DFT results

## amorphous indium gallium zinc oxide with an atomic ratio of In:Ga:Zn = 3:1:2, O atom (bonded to 2 In and 1 Ga; 3.04 Å from the defect) at an O vacancy holding one H (charge -1; as H on metal; the missing O was bonded to 4 In; nearest metals In at 1.9 Å, In at 2.0 Å, In at 2.3 Å, In at 2.3 Å and Ga at 3.5 Å)
r2SCAN results
remark: such values missed their lab check; a learned potential made the glass; metals trap two of the electrons, and in HSE06 such forms are almost never as stable as charge +1
¹⁷O quadrupolar coupling constant C_Q: 4.32 MHz
quadrupolar asymmetry: 0.31